First-principles data

formula, space group, system, method, remark, result
ZnGa4Al5, P-1, "Si substituting for Ga (site 2 of 2), 1 in 20", DFT-LDA, -, DOS near E_F (about ±0.4 eV) 0.364 states/eV per atom
Ca2Ir2InSn3, "Cm, no. 8", "neutral tin-on-calcium antisite (next to 2 In, 3 Ir and 8 Sn), vs. pure elements, 32 atoms/cell", GGA-PBEsol, -, defect formation energy 1.62 eV
ZrWN, P4/nmm, "F substituting for N, 1 in 8", r²SCAN, -, ΔE_sub 0.62 eV
Na2AcYS4, P2/m, "neutral Ac vacancy, 32-atom cell, from the pure elements", MACE-MPA-0 (machine-learned potential), -, defect formation energy 8.50 eV
VMoN2(11-20) slab, "P-6m2, no. 187", 7.0 Å thick film, EV93, -, calculated electronic band gap 0.00 eV
Co3PdNi2, P-6m2, "(11-20) surface, 5.1 Å film", PET-OMat-S (machine-learned potential), -, γ_surf 2.09 J/m²
Ta7Ir6(10-11) slab, "R-3m, no. 166", 8.9 Å thick film, HSE, doubtful: it includes the strain energy of another functional's geometry, γ_surf 3.05 J/m²
V4ZnC2S(11-20) slab, "P-6m2, no. 187", 7.5 Å thick film, GGA-PBEsol, -, DOS near E_F (about ±0.2 eV) 0.886 states/eV per atom
YTaGe(100) slab, "P4/nmm, no. 129", 8.0 Å thick film, GGA-PBEsol, -, γ_surf 1.95 J/m²
YAg4Al8, "C2/m, no. 12", "neutral silver vacancy, vs. pure elements, 26 atoms/cell", r²SCAN, -, defect formation energy 0.25 eV
KCu2NbSe4, Cm, -, HSE, -, a-axis lattice constant 11.47 angstrom; lattice parameter b 15.66 angstrom; unit-cell parameter c 10.06 angstrom
W4Mo3, R3m, "(11-20) surface, 6.7 Å film", PET-OMat-S (machine-learned potential), -, γ_surf 3.07 J/m²
Sn3CSi12, "Fmm2, no. 42", -, r²SCAN, -, mean separation ⟨d⟩ between tin and its 4 closest neighbors 2.568 angstrom
PdCuGa, "I4mm, no. 107", -, GGA-PBEsol, -, DOS near E_F (about ±0.2 eV) 0.344 states/eV per atom; ⟨v_F⟩ 9.093 10⁵ m/s; C11 156.2 GPa; C12 163.9 GPa; C13 151.8 GPa; C33 204.4 GPa
ZrCrB, P4/nmm, "(001) surface, 20.1 Å film", HSE, doubtful: it includes the strain energy of another functional's geometry, γ_surf 1.80 J/m²
MoWCoNi4Cu, I4mm, -, PET-OMat-S (machine-learned potential), -, v_t (polycrystal) 2.338 km s⁻¹; Debye temperature Θ_D from the average sound velocity 342.3 K
CaMnF6(100) slab, "C2/m, no. 12", 3.9 Å thick film, HSE, -, calculated electronic band gap 4.62 eV
ordered Rb0.5Na0.5MgP, "P4mm, no. 99", "arsenic atom occupying a phosphorus lattice site (site 2 of 2), 25% As doping", optB88-vdW, -, calculated widest DOS gap near the Fermi level E_F 1.091 eV; calculated HOMO-LUMO energy gap ΔE_HL 1.091 eV
Li3PSe4, I-42m, -, rMGGAC, -, strong-absorption onset (α = 10 μm⁻¹) 3.878 eV; reflectivity at 589 nm 14.74 %; n(589 nm) 2.246; extinction coefficient κ (λ = 589 nm) 0.000; n(193 nm) 1.934; extinction coefficient κ (λ = 193 nm) 0.738
RbNaS, "P4/nmm, no. 129", "platinum atom occupying a sodium lattice site, site fraction 1/8", DD-RSH-CAM, doubtful, calculated widest DOS gap near the Fermi level E_F 2.927 eV
Zr6FeSi2, "P31m, no. 157", "lead atom occupying a silicon lattice site, site fraction 1/6", r2SCAN+SOC, -, ΔE_sub 1.16 eV
ordered ZnS0.25Te0.75, "P1, no. 1", "neutral tellurium vacancy (site 1 of 3), 32-atom simulation cell", HISS, -, calculated widest DOS gap near the Fermi level E_F 2.149 eV; calculated HOMO-LUMO energy gap ΔE_HL 2.149 eV
La2AuCu, "Pmn2_1, no. 31", -, r²SCAN, -, ΔH_f -0.53 eV atom⁻¹
CaAu2Ge2, "I4/mmm, no. 139", -, r2SCAN+SOC, -, DOS near E_F (about ±0.4 eV) 0.301 states/eV per atom